Calculated properties

ordered Ba$_{0.5}$Ca$_{0.5}$S in R$\bar{3}$m, +0.8% (0001) biaxial strain by HSE06 => lattice constant a 4.307 Å, lattice constant c 20.95 Å, density 3.576 g/cm³, mean distance to the nearest neighbour 2.990 Å, shortest distance from Ca to its first shell of neighbours 2.937 Å, longest distance from Ca to its first shell of neighbours 2.937 Å
TaRuRhNi in Pmmm by WC => density of states within about 0.2 eV of the Fermi level 0.863 states/eV per atom, mean Fermi velocity 3.429 10⁵ m/s
ordered Ta$_{0.5}$Nb$_{0.5}$Pd in P4/mmm by LDA => calculated band gap 0.00 eV
SnHfTe4 in C2/m by rVV10 => shear modulus (Hill average) 12.49 GPa, Young's modulus (Hill average) 33.19 GPa, Poisson's ratio (Hill average) 0.328
HfTiNS in P6$_{3}$mc by PBEsol => density of states within about 0.2 eV of the Fermi level 0.426 states/eV per atom, shear modulus (Hill average) 120.9 GPa, Young's modulus (Hill average) 300.2 GPa, elastic constant C11 322.1 GPa, elastic constant C12 103.9 GPa, elastic constant C13 137.1 GPa
La4Rh4PbSi3 in I4mm, on the lattice of Y4Rh4PbSi3 by PBEsol => density of states within about 0.4 eV of the Fermi level 0.804 states/eV per atom
GaAl$_{2}$N$_{3}$ in Imm2, -1% (001) biaxial strain by r2SCAN => longest distance from N to its first shell of neighbours 1.955 Å, strain normal to the (001) plane 1.045 %
ordered In$_{0.5}$Ga$_{0.5}$P in P3m1, pressure: 1 GPa by HSE06@PBE => calculated smallest direct gap 1.472 eV; vs measured: In0.5Ga0.5P (alloy, F-43m) at ambient pressure: band gap = 1.9 eV (298 K, direct, random alloy (disordered Ga/In))